{"formula": "amorphous SiO₂ surface with an OH density of 4.1 nm⁻²", "case": "reaction [C6H4N3]* + Ru(tmm)(CO)3 → [C6H4N3]Ru(tmm)(CO)2* + CO (Ru(tmm)(CO)3 = tricarbonyl(trimethylenemethane)ruthenium) at a full inhibitor layer of benzotriazole (bound by benzotriazole + OH* → C6H4N3* + H2O; 2.1 per nm²), less one molecule per cell,, 1.45 nm² cell", "xc": "r2SCAN+rVV10", "remark": "an unconfirmed saddle; one patch of a glass that a learned potential made; the reference layer relaxed to a lower form; the slab has a lower form", "reacting Ru-N distance at the transition state [Å]": 2.85, "reacting Ru-C distance at the transition state [Å]": 2.82}